First-principles data

formula; space group; case; method; workfunction [eV]
calcium aluminum silicide Ca₃Al₂Si₂; Immm; (010) surface, 11.1 Å thick; v2-sregTM; 3.54